When a neutral Te vacancy (V<sub>Te</sub>) in a sheet of Mo2 Nb1 Se4 Te2 (supercell size: 27 atoms) is calculated with WC, the density of states N(E) averaged over approximately E<sub>F</sub> ± 0.4 eV is 0.515 states/eV per atom.
We ran r²SCAN on Cu replacing Ni (Cu<sub>Ni</sub>) (site 3 of 3) in Fe4 Mn2 Ni3 Pt3 [P4mm] (8.33% Cu doping) and found that its density of states N(E) averaged over approximately E<sub>F</sub> ± 0.4 eV is 0.665 states/eV per atom, its spin polarization near E<sub>F</sub> is -57.16 %, its total spin moment per cell is 94.52 μB and its largest local spin magnetic moment μ<sub>spin</sub> is 3.936 μB.